DFT results

formula & space group & method & result \\
\hline
C10H6BrNO2 & No. 2 & r2SCAN + SOC & valence-band spin splitting Δv 0.00 meV; VB spin-splitting coefficient α 0.00 eV Å; CB spin splitting 0.00 meV; CB spin-splitting coefficient α 0.00 eV Å \\
Rh2TiZr & No. 63 & r²SCAN & zirconium electric field gradient (Vzz) 3.17 ×10²¹ V/m²; η of the EFG at Zr 0.59; abs(CQ) for Zr 13.5 MHz; highest Zr NQR frequency 3.82 MHz; titanium electric field gradient (Vzz) 1.86 ×10²¹ V/m²; η of the EFG at Ti 0.13 \\